Computed values

1. Ag2ZnO2 (P21/c): r²SCAN lattice thermal conductivity along the most conductive direction at 300 K (BTE, r2SCAN) 2.86 W/(m K)
2. Os3RuSi4 (R3): r²SCAN volume 13 Å3/atom